Ga$_4$InBP$_6$ (P3m1) was studied in r²SCAN+D3(BJ), where its formation energy from the elements equals -0.32 eV atom⁻¹.

Cs2CdS2 (Ibam) (+0.8% biaxial strain in the (010) plane) was studied in r2SCAN, where its strain-induced change in total energy equals 0.574 meV/atom and its mean in-plane normal stress in the tension-positive convention equals 0.321 GPa.

FrHO (Cmc2$_1$) was studied in r²SCAN+D3(BJ)+SOC, where its theoretical energy gap equals 3.69 eV.

LiGaSSe (I212121) was studied in HSE06, where its conduction-band effective mass equals 0.30 m_0.

Pt$_2$LaGe$_2$ (I4/mmm) (on the lattice of LaFe2Ge2) was studied in PBEsol, where its wavenumber of the lowest-lying optical phonon at the Brillouin zone centre (negative if imaginary) equals 68.02 cm^-1.

HfWTi2C4 (R3m) was studied in PET-OMAD-S (machine-learned potential), where its isotropic shear modulus μ (Hill approximation) equals 171.7 GPa, its Young's modulus (Voigt–Reuss–Hill average) equals 423.2 GPa, its elastic stiffness coefficient c$_{11}$ equals 485.4 GPa, its elastic stiffness coefficient c$_{12}$ equals 137.8 GPa, its elastic stiffness coefficient c$_{13}$ equals 168.7 GPa and its elastic stiffness coefficient c$_{33}$ equals 451.3 GPa.

ZnAgAsO$_4$ (I$\bar{4}$) was studied in PBEsol, where its bulk modulus B equals 48 GPa.

SbOBr (P4/nmm) was studied in PBEsol+SOC, where its theoretical lowest direct band-gap energy E$_{dir}$ equals 1.951 eV.